First-principles data

| compound | symmetry | case | theory | density of states within about 0.2 eV of the Fermi level [states/eV per atom] |
|---|---|---|---|---|
| Ta2Ni3Ir | R-3m | on the lattice of Ta2CoNi3 | r2SCAN+rVV10 | 0.982 |